Calculated properties

Formula  Space group  Case  Functional  Result
SrTaF$_{7}$  No. 11  F-site Se (site 3 of 5), 1 of 28 replaced  BEEF-vdW  M$_{tot}$ per cell 1 Bohr magnetons; maximum spin magnetic moment on a single atom 0.563 Bohr magnetons
Ru$_{6}$Al$_{5}$P(001) surface  No. 71  18.8 Å slab  HSE12s  work function φ 4.75 eV